First-principles data

compound; case; method; remark; result
reaction RuO(tmm)* → Ru(tmm)* + O* on Ru(10-11); tmm: trimethylenemethane; rev-vdW-DF2; this method missed its lab check; forward barrier Ea,fwd, referenced to the adsorbed reactant 0.54 eV
decomposition of surface-bound CH2NH2 to surface-bound CH2NH and hydrogen adatom on Mo(110); -; r²SCAN+rVV10//rev-vdW-DF2; the same calculation in rev-vdW-DF2 missed its lab check; forward barrier Ea,fwd, referenced to the adsorbed reactant 0.91 eV
elementary step SiBr3CH3* → SiBr3* + CH3* over the Si termination of hexagonal MoSi2(10-11); -; rev-vdW-DF2; this method missed its lab check; "forward barrier Ea,fwd, referenced to the adsorbed reactant 1.80 eV; saddle-point energy with respect to the gaseous reactant 1.25 eV"
cyclo[CH(SiCl2)CHCHCHCH]* ⟶ cyclo[CH(SiCl)CHCHCHCH]* + Cl* on NiSi2(111) with Si termination; -; RPBE//rev-vdW-DF2; -; forward barrier Ea,fwd, referenced to the adsorbed reactant 0.97 eV
surface reaction RhO(CH2CHCH2)_ads → RhO_ads + CH2CHCH2_ads over Rh(211); -; rev-vdW-DF2; this method missed its lab check; forward barrier Ea,fwd, referenced to the adsorbed reactant 0.17 eV
RuCl(CO)* dissociation to RuCl* and CO* on the Al-terminated RuAl(100) surface at a precoverage of 5.6 I nm⁻²; simulation cell of 1.07 nm² in the surface plane; RPBE//rev-vdW-DF2; "the barrier may be too high, as the path starts above the reactants' lowest state; the saddle has no imaginary mode on a rigid slab; the surface itself rearranges"; "forward barrier Ea,fwd, referenced to the adsorbed reactant 1.74 eV; ΔΔE_TS (covered − clean, each vs. gas phase) 1.72 eV"
formation of iPr-amd* and SiI2* from SiI2N(C(CH3)(NCH(CH3)2))(CH(CH3)2)* on the CoSi2(111) surface terminated by Si atoms; iPr-amd: N,N'-diisopropylacetamidinate; rev-vdW-DF2; this method missed its lab check; forward barrier Ea,fwd, referenced to the adsorbed reactant 0.83 eV
elementary step N2H4* → 2NH2* on the Ir(211) surface; -; optB88-vdW//rev-vdW-DF2; the same calculation in rev-vdW-DF2 missed its lab check; "forward barrier Ea,fwd, referenced to the adsorbed reactant 0.16 eV; saddle-point energy with respect to the gaseous reactant -1.86 eV"
the reaction SiHF2* → SiF2* + H* on Si/Ti-terminated C54-TiSi2(131) (axes a < b < c); -; r²SCAN+rVV10//rev-vdW-DF2; the same calculation in rev-vdW-DF2 missed its lab check; forward barrier Ea,fwd, referenced to the adsorbed reactant 0.66 eV
reaction SiClOC(CH3)(CHC(CH3)(O))* → acac* + SiCl* on Sc/Si-terminated ScSi(010) (axes c < a < b); acac: acetylacetonate; optB88-vdW//rev-vdW-DF2; "the same calculation in rev-vdW-DF2 missed its lab check; the program warned about an electronic state; the path may rise further; only an estimate, as no saddle converged; further bonds break past the saddle"; forward barrier Ea,fwd, referenced to the adsorbed reactant 0.00 eV
Cl transfer to the surface (SiH2Cl2* → SiH2Cl* + Cl*) on the Si-terminated NbSi2(10-12) slab with a preadsorbed I layer of 5.2 atoms nm⁻²; simulation cell of 1.53 nm² in the surface plane; RPBE//rev-vdW-DF2; "the surface itself rearranges; the reactant is unbound in this method, so this means little"; forward barrier Ea,fwd, referenced to the adsorbed reactant 1.49 eV
the reaction CCCC* → CCC* + C* on Al-terminated θ-CuAl2(001); -; r²SCAN+rVV10//rev-vdW-DF2; "the same calculation in rev-vdW-DF2 missed its lab check; a much lower path may exist"; forward barrier Ea,fwd, referenced to the adsorbed reactant 1.47 eV
reaction Ru(C6H6)(chd)* → Ru(C6H6)* + chd* on Ru/Si-terminated CsCl-type RuSi(110); chd: 1,3-cyclohexadiene; RPBE//rev-vdW-DF2; "only an estimate, as no saddle converged; the reactant is unbound in this method, so this means little"; forward barrier Ea,fwd, referenced to the adsorbed reactant 3.18 eV
Mo(NH2)Br4* decomposition to Mo(NH2)Br3* + Br* over Mo/N-terminated β-Mo2N(001); -; rev-vdW-DF2; this method missed its lab check; forward barrier Ea,fwd, referenced to the adsorbed reactant 0.11 eV
the reaction CH3CCH* → CH3CC* + H* on Al/Co-terminated CoAl(110); -; RPBE//rev-vdW-DF2; -; "forward barrier Ea,fwd, referenced to the adsorbed reactant 0.94 eV; saddle-point energy with respect to the gaseous reactant -1.05 eV"